First-principles data

Within r2SCAN meta-GGA, Fe3Pt (P4/mbm) is found to have a density of 11.48 g/cm³, an energy above competing phases of 39 meV/atom, a cohesive energy of 5.09 eV/atom and a states at Fermi level of 0.58 per eV per atom.

CdO (F-43m, #216) was studied in r2SCAN+rVV10, where its density equals 6.61 g/cm³, its energy above competing phases equals 130 meV/atom and its cohesive energy equals 3.27 eV/atom. In experiments on CdO (Fm-3m), the cohesive energy is 148 kcal/mol. In experiments on CdO (cubic, Fm-3m), the density is 8.192 g/cm³.

Cu<sub>2</sub>TiTe<sub>4</sub> (P-3m1, #164) was studied in r2SCAN+D4, where its density equals 6.38 g/cm³, its energy above competing phases equals 27 meV/atom and its states at Fermi level equals 0.40 per eV per atom.

Within r2SCAN+rVV10, Ga<sub>3</sub>Mo<sub>4</sub>Te<sub>11</sub> (P321, #150) is found to have a density of 6.53 g/cm³, an energy above competing phases of 12 meV/atom and a cohesive energy of 3.67 eV/atom.